a-In–Ga–Zn–O with cation ratio In:Ga:Zn = 1:4:1, O atom (neighbours Ga at 1.83 Å (which has 4 O), Ga at 1.87 Å (5 O), Ga at 2.26 Å (6 O)), defect-free, quenched sample 8, 1 eV broadening, energy scale calibrated to ZnO's measured peak / r²SCAN with half a core hole (remark: not checked against measurements; a learned potential made the glass) / O K-edge absorption intensity at the top of peak 1 of 2 (as a cross section) 1.62 Mb / σ_abs at O K-edge peak 2 of 2 0.47 Mb
clean NiSi(010) (Pnma setting, b the shortest axis), Zr atom (bonded to 4 N, and to Ni and Si of the surface) of intact adsorbed Zr(NMe2)4, coverage 0.44 per nm² / r²SCAN+rVV10 (remark: the thin slab distorts; the surface is metastable, as it has a lower form; partly dissociated, with a bond stretched by over 18%) / min. Zr-N bond distance 2.06 Å / largest bonded Zr–N distance 2.44 Å / Zr(adsorbate)-Ni(surface) bond distance 2.98 Å / Zr(adsorbate)-Si(surface) bond distance 3.01 Å / height above the topmost non-hydrogen atom of the adsorbate-free surface 2.2 Å
pre-reaction complex of the gas-phase ligand exchange MoO2Br2 + Ga(CH3)3 → MoO2(CH3)Br + Ga(CH3)2Br, singlet / ωB97X-D3(BJ) / ΔS(298 K, 1 bar) relative to separated reactants -157.3 J/(mol K) / net Hirshfeld charge on the first reactant moiety 0.14 e
bulk Y2O3 in Ia-3, etch reaction 1/2 Y2O3(s) + 3 CH3SH(g) → Y(SCH3)3(g) + 1.5 H2O(g) / ωB97M-V//r²SCAN+rVV10 (remark: only r2SCAN+rVV10 has a lab check's verdict) / overall reaction energy per removed atom 4.05 eV
gas-phase dissociative ionization e⁻ + NbO(OH)(OiPr)2 → Nb(OH)(OiPr)2⁺ + O + 2 e⁻ / r²SCAN-D4//ωB97X-D3(BJ) (remark: not checked against measurements) / thermodynamic threshold energy at 0 K 13.46 eV
clean wurtzite ZnO(10-10) slab, ordered monolayer of the carboxylic acid C12H22O2 (R-COOH → RCOO* + H*, R = undec-10-enyl, H* on a surface anion), 3.98 molecules per nm², 2 per cell / optB88-vdW on rev-vdW-DF2 geometries (remark: not checked against measurements) / grafting energy per molecule from the vapour onto the ungrafted surface (favourable when negative) -3.34 eV
a shorted capacitor of wurtzite Zn0.67Mg0.33O (0001) between Ti(0001) electrodes, 8 cation planes thick, ordered alloy with zigzag chains of the rarer cation, hcp Ti strained to fit the film, single domain, planes counted from the interface that the polarization points away from / r²SCAN+rVV10 (remark: not checked against measurements; an electrode reconstructed; an interface reacted) / out-of-plane polar cation–anion displacement in cation layer 7 0.67 Å / out-of-plane polar cation–anion displacement in cation layer 8 -2.55 Å
hydroxylated β-Ga2O3(010) surface with 5.8 terminal and 5.8 bridging OH groups per nm², O atom (in CH3O3S; bonded to S, and to Ga of the surface) of the adsorbed product of the step OH* + MeSO3H → O3SMe* + H2O, coverage 0.73 per nm² / HSE06 ΔSCF on r²SCAN+rVV10 geometries (remark: its lab check passed, but had no case like this; the product may have lower forms) / E_B(O 1s) (adsorbate-free surface E_vac = 0, calibrated to one experimental line) 537.34 eV / O 1s BE shift from the substrate signal 1.59 eV
HBr/TaC(100) adsorption system with a bare substrate, coverage 0.78 per nm², reacted: split into Br (on Ta) and H (on Ta), 1 Br-H bond opened / vdW-DF2 / shortest Br_ads–Ta_surf bond distance 2.63 Å
monoclinic HfO2 in P2_1/c, C_O-Nb_Hf pair, charge 0, spin 1/2, on the O site with 4 Hf at a mean 2.20 Å, about C1 symmetry, nucleus: O with 1 Nb at 2.03 Å and 2 Hf at 2.08 to 2.13 Å, 2.73 Å from the atom with the most spin / DD-PBE0 on HSE06 geometries (remark: this charge is never the stable one) / ¹⁷O A_iso -6.37 MHz / anisotropic ¹⁷O hyperfine coupling constant b (A∥ = a + 2b) -2.95 MHz / ¹⁷O quadrupole coupling constant -1.72 MHz / local spin population from Voronoi analysis 0.017 electrons
a-GaZnO (Ga:Zn = 1:2), O atom (bonded to 1 Ga and 3 Zn; 3.94 Å from the defect) at an O vacancy holding two H (charge +2; as one H on metal and a hydroxyl; the missing O was bonded to 1 Ga and 3 Zn; nearest metals Ga at 1.7 Å, Zn at 2.3 Å, Zn at 2.8 Å, Zn at 3.0 Å and Zn at 3.4 Å) / DFT (r2SCAN) (remark: such values missed their lab check; a learned potential made the glass) / nuclear quadrupole coupling constant C_Q of ¹⁷O 2.69 MHz / asymmetry parameter of the nuclear quadrupole interaction 0.79
amorphous In-Zn oxide (In:Zn = 1:5), O atom (bonded to 2 In and 2 Zn; 2.76 Å from the defect) at interstitial H (charge -1; as a hydroxyl; nearest metals Zn at 2.4 Å, Zn at 2.4 Å, Zn at 2.6 Å, Zn at 2.8 Å and In at 2.9 Å) / HSE06 on r²SCAN geometries (remark: such values missed their lab check; a learned potential made the glass; it may ionize in a larger cell; metals trap two of the electrons, and in HSE06 such forms are almost never as stable as charge +1) / nuclear quadrupole coupling constant C_Q of ¹⁷O -1.54 MHz